DFT results

| Formula | Case | Functional | Remark | Result |
|---|---|---|---|---|
| isolated neutral Ne–La diatomic system | lowest electronic state found, unrestricted calculation | scalar-relativistic ωB97M-V | unlike r2SCAN's | net number of unpaired spins (0.5 Å apart) 1; net number of unpaired spins (2.8 Å apart) 1; net number of unpaired spins (3 Å apart) 1 |
| isolated neutral Ca–Zn diatomic system | lowest electronic state found, unrestricted calculation | scalar-relativistic r2SCAN | - | net number of unpaired spins (0.5 Å apart) 2; net number of unpaired spins (0.6 Å apart) 2; net number of unpaired spins (0.7 Å apart) 2; net number of unpaired spins (0.8 Å apart) 2; net number of unpaired spins (0.9 Å apart) 2; net number of unpaired spins (1 Å apart) 2 |
| an isolated pair of neutral Be and W atoms | lowest electronic state found, spin-unrestricted | scalar-relativistic PBE0 | unlike r2SCAN's | net number of unpaired spins (0.25 Å apart) 2; net number of unpaired spins (0.3 Å apart) 2; net number of unpaired spins (0.35 Å apart) 2 |
| isolated neutral Ni–Ga diatomic system | lowest electronic state found, unrestricted calculation | scalar-relativistic LDA | unlike r2SCAN's | net number of unpaired spins (1 Å apart) 1 |
| isolated neutral O–Nb diatomic system | lowest electronic state found, unrestricted calculation | scalar-relativistic r2SCAN | - | net number of unpaired spins (1 Å apart) 3; net number of unpaired spins (1.1 Å apart) 3; net number of unpaired spins (1.2 Å apart) 3; net number of unpaired spins (1.3 Å apart) 3; net number of unpaired spins (1.4 Å apart) 3 |
| isolated neutral K–Sr diatomic system | lowest electronic state found, unrestricted calculation | scalar-relativistic r2SCAN | - | net number of unpaired spins (1.3 Å apart) 1; net number of unpaired spins (1.4 Å apart) 1; net number of unpaired spins (1.5 Å apart) 1; net number of unpaired spins (1.6 Å apart) 1; net number of unpaired spins (1.8 Å apart) 1; net number of unpaired spins (2 Å apart) 1 |
| an isolated pair of neutral Ne and Sn atoms | lowest electronic state found, spin-unrestricted | scalar-relativistic r2SCAN | - | net number of unpaired spins (1.8 Å apart) 2; net number of unpaired spins (2 Å apart) 2; net number of unpaired spins (2.2 Å apart) 2; net number of unpaired spins (2.4 Å apart) 2; net number of unpaired spins (2.6 Å apart) 2; net number of unpaired spins (2.8 Å apart) 2 |
| isolated neutral As–I diatomic system | lowest electronic state found, unrestricted calculation | scalar-relativistic r2SCAN | - | net number of unpaired spins (1.5 Å apart) 2; net number of unpaired spins (1.6 Å apart) 2; net number of unpaired spins (1.8 Å apart) 2; net number of unpaired spins (2 Å apart) 2; net number of unpaired spins (2.2 Å apart) 2; net number of unpaired spins (2.4 Å apart) 2 |
| isolated neutral Ga–Hf diatomic system | lowest electronic state found, unrestricted calculation | scalar-relativistic CCSD(T) | unlike r2SCAN's | net number of unpaired spins (0.9 Å apart) 1; net number of unpaired spins (2.2 Å apart) 3 |
| isolated neutral Cu–Sr diatomic system | lowest electronic state found, unrestricted calculation | scalar-relativistic r2SCAN | - | net number of unpaired spins (0.6 Å apart) 3; net number of unpaired spins (0.7 Å apart) 1; net number of unpaired spins (0.8 Å apart) 1; net number of unpaired spins (0.9 Å apart) 1; net number of unpaired spins (1 Å apart) 1; net number of unpaired spins (1.1 Å apart) 1 |
| an isolated pair of neutral B and Bi atoms | lowest electronic state found, spin-unrestricted | scalar-relativistic r2SCAN | - | net number of unpaired spins (0.6 Å apart) 0.00; net number of unpaired spins (0.7 Å apart) 0.00; net number of unpaired spins (0.8 Å apart) 0.00; net number of unpaired spins (0.9 Å apart) 0.00; net number of unpaired spins (1 Å apart) 0.00; net number of unpaired spins (1.1 Å apart) 0.00 |
| isolated neutral Ar–Ca diatomic system | lowest electronic state found, unrestricted calculation | scalar-relativistic Hartree-Fock | unlike r2SCAN's | net number of unpaired spins (0.2 Å apart) 4; net number of unpaired spins (0.35 Å apart) 2; net number of unpaired spins (1 Å apart) 4 |
| isolated neutral Mg–Ar diatomic system | lowest electronic state found, unrestricted calculation | scalar-relativistic r2SCAN | - | net number of unpaired spins (1.1 Å apart) 0.00; net number of unpaired spins (1.2 Å apart) 0.00; net number of unpaired spins (1.3 Å apart) 0.00; net number of unpaired spins (1.4 Å apart) 0.00; net number of unpaired spins (1.5 Å apart) 0.00; net number of unpaired spins (1.6 Å apart) 0.00 |
| isolated neutral Cl–Ir diatomic system | lowest electronic state found, unrestricted calculation | scalar-relativistic r2SCAN | - | net number of unpaired spins (0.7 Å apart) 0.00; net number of unpaired spins (0.8 Å apart) 0.00; net number of unpaired spins (0.9 Å apart) 2; net number of unpaired spins (1 Å apart) 2; net number of unpaired spins (1.1 Å apart) 2; net number of unpaired spins (1.2 Å apart) 2 |
| isolated neutral P–Pb diatomic system | lowest electronic state found, unrestricted calculation | scalar-relativistic PBE0 | unlike r2SCAN's | net number of unpaired spins (0.3 Å apart) 1; net number of unpaired spins (0.5 Å apart) 1 |
| isolated neutral P–Y diatomic system | lowest electronic state found, unrestricted calculation | scalar-relativistic r2SCAN | - | net number of unpaired spins (0.2 Å apart) 0.00; net number of unpaired spins (0.25 Å apart) 0.00; net number of unpaired spins (0.3 Å apart) 0.00; net number of unpaired spins (0.35 Å apart) 0.00; net number of unpaired spins (0.4 Å apart) 0.00; net number of unpaired spins (0.45 Å apart) 0.00 |
| isolated neutral Rh–Xe diatomic system | lowest electronic state found, unrestricted calculation | scalar-relativistic r2SCAN | - | net number of unpaired spins (1.4 Å apart) 1; net number of unpaired spins (1.5 Å apart) 1; net number of unpaired spins (1.6 Å apart) 1; net number of unpaired spins (1.8 Å apart) 1; net number of unpaired spins (2 Å apart) 1; net number of unpaired spins (2.2 Å apart) 1 |
| homonuclear pair of neutral tin atoms in isolation | lowest electronic state found, unrestricted calculation | scalar-relativistic r2SCAN | - | net number of unpaired spins (1.5 Å apart) 0.00; net number of unpaired spins (1.6 Å apart) 0.00; net number of unpaired spins (1.8 Å apart) 0.00; net number of unpaired spins (2 Å apart) 0.00; net number of unpaired spins (2.2 Å apart) 2; net number of unpaired spins (2.4 Å apart) 2 |
| isolated neutral Cu–Y diatomic system | lowest electronic state found, unrestricted calculation | scalar-relativistic MP2 | unlike r2SCAN's | net number of unpaired spins (1.8 Å apart) 0.00; net number of unpaired spins (2 Å apart) 0.00 |
| isolated neutral Be–Sr diatomic system | lowest electronic state found, unrestricted calculation | scalar-relativistic r2SCAN | - | net number of unpaired spins (0.35 Å apart) 2; net number of unpaired spins (0.4 Å apart) 2; net number of unpaired spins (0.45 Å apart) 2; net number of unpaired spins (0.5 Å apart) 2; net number of unpaired spins (0.6 Å apart) 2; net number of unpaired spins (0.7 Å apart) 2 |
| isolated neutral F–Pt diatomic system | lowest electronic state found, unrestricted calculation | scalar-relativistic r2SCAN | - | net number of unpaired spins (0.6 Å apart) 1; net number of unpaired spins (0.7 Å apart) 1; net number of unpaired spins (0.8 Å apart) 1; net number of unpaired spins (0.9 Å apart) 1; net number of unpaired spins (1 Å apart) 1; net number of unpaired spins (1.1 Å apart) 1 |
| isolated neutral F–Mn diatomic system | lowest electronic state found, unrestricted calculation | scalar-relativistic ωB97M-V | unlike r2SCAN's | net number of unpaired spins (0.4 Å apart) 2; net number of unpaired spins (0.6 Å apart) 0.00; net number of unpaired spins (0.7 Å apart) 0.00; net number of unpaired spins (1 Å apart) 0.00; net number of unpaired spins (1.5 Å apart) 4 |
| isolated neutral Nb–La diatomic system | lowest electronic state found, unrestricted calculation | scalar-relativistic CCSD(T) | less sure, as one determinant describes the pair poorly; unlike r2SCAN's | net number of unpaired spins (2 Å apart) 2 |
| isolated neutral Zn–Tl diatomic system | lowest electronic state found, unrestricted calculation | scalar-relativistic MP2 | unlike r2SCAN's | net number of unpaired spins (1 Å apart) 3 |
| an isolated pair of neutral Ar and Tc atoms | lowest electronic state found, spin-unrestricted | scalar-relativistic r2SCAN | - | net number of unpaired spins (0.25 Å apart) 3; net number of unpaired spins (0.3 Å apart) 5; net number of unpaired spins (0.35 Å apart) 3; net number of unpaired spins (0.4 Å apart) 3; net number of unpaired spins (0.45 Å apart) 1; net number of unpaired spins (0.5 Å apart) 1 |
| isolated neutral O–Sb diatomic system | lowest electronic state found, unrestricted calculation | scalar-relativistic ωB97M-V | unlike r2SCAN's | net number of unpaired spins (0.4 Å apart) 1; net number of unpaired spins (0.6 Å apart) 1; net number of unpaired spins (1 Å apart) 1 |
| an isolated pair of neutral B and O atoms | lowest electronic state found, spin-unrestricted | scalar-relativistic r2SCAN | - | net number of unpaired spins (0.6 Å apart) 1; net number of unpaired spins (0.7 Å apart) 1; net number of unpaired spins (0.8 Å apart) 1; net number of unpaired spins (0.9 Å apart) 1; net number of unpaired spins (1 Å apart) 1 |
| an isolated pair of neutral N and Se atoms | lowest electronic state found, spin-unrestricted | scalar-relativistic r2SCAN | - | net number of unpaired spins (1.5 Å apart) 1 |
| an isolated pair of neutral He and B atoms | lowest electronic state found, spin-unrestricted | scalar-relativistic r2SCAN | - | net number of unpaired spins (0.25 Å apart) 1; net number of unpaired spins (0.3 Å apart) 3; net number of unpaired spins (0.35 Å apart) 3; net number of unpaired spins (0.4 Å apart) 3; net number of unpaired spins (0.45 Å apart) 3; net number of unpaired spins (0.5 Å apart) 3 |
| isolated neutral Ti–Co diatomic system | lowest electronic state found, unrestricted calculation | scalar-relativistic r2SCAN | - | net number of unpaired spins (0.5 Å apart) 1; net number of unpaired spins (0.6 Å apart) 1; net number of unpaired spins (0.7 Å apart) 1; net number of unpaired spins (0.8 Å apart) 1; net number of unpaired spins (0.9 Å apart) 1; net number of unpaired spins (1 Å apart) 1 |
| isolated neutral Ba–Ta diatomic system | lowest electronic state found, unrestricted calculation | scalar-relativistic r2SCAN | - | net number of unpaired spins (0.9 Å apart) 1; net number of unpaired spins (1 Å apart) 1; net number of unpaired spins (1.1 Å apart) 1; net number of unpaired spins (1.2 Å apart) 3; net number of unpaired spins (1.3 Å apart) 3; net number of unpaired spins (1.4 Å apart) 3 |
| an isolated pair of neutral As and In atoms | lowest electronic state found, spin-unrestricted | scalar-relativistic r2SCAN | - | net number of unpaired spins (0.9 Å apart) 0.00; net number of unpaired spins (1 Å apart) 0.00; net number of unpaired spins (1.1 Å apart) 0.00; net number of unpaired spins (1.2 Å apart) 0.00; net number of unpaired spins (1.3 Å apart) 0.00; net number of unpaired spins (1.4 Å apart) 0.00 |